{"compound": "NbWGe2Si2", "system": "(100) film, about 12 Å thick (on the ordered crystal's own axes), with V for the outermost Ge", "method": "PBEsol", "mean distance to the nearest neighbour [Å]": 2.617, "height between the outermost atoms [Å]": 10.82, "distance from a replaced site to the nearest atom of the rest of the film [Å]": 2.488}
{"compound": "β-molybdenum digermanide", "space_group": "I4/mmm", "system": "(001) surface, 4.1 Å film", "method": "PBE+rVV10L", "work function [eV]": 4.43}
{"compound": "In4Se3S", "space_group": "P3m1", "system": "mercury at the indium position (HgIn) (site 3 of 4), 1 in 16", "method": "HSEsol", "calculated widest gap near the Fermi level [eV]": 0.685, "calculated gap between filled and empty levels [eV]": 0.000}
{"compound": "Ga2CS", "space_group": "R3m", "system": "Ge substituting for Ga (3-fold site), 1 in 14", "method": "PBEsol", "remark": "doubtful", "lattice constant a [Å]": 3.451, "mean distance from the doped site to its 3 nearest neighbours [Å]": 1.985}